DFT results

C4H4GaI3N2 (P-1), -1.2% biaxial strain in the (010) plane; HISS+SOC; calculated minimum direct band gap 3.558 eV
HfTiO4 (Pm); QSGW; calculated minimum direct band gap 5.014 eV
trigonal PbInScBr6 (P312, No. 149); HSE06; calculated minimum direct band gap 3.427 eV; m_h* (harmonic average over directions) 1.421 m_0
monoclinic Ag2C2N2SeS (Pm, No. 6); SCAN0; calculated minimum direct band gap 4.331 eV